formula  symmetry  system  method  IP [eV]
KCaClBr2  Cmcm  (110) surface, 12.1 Å film  r²SCAN+D3(BJ)-ATM  6.77
tetragonal Li2RaSiS4  I-42m  (100) facet, 13.2 Å film  HSE06  6.52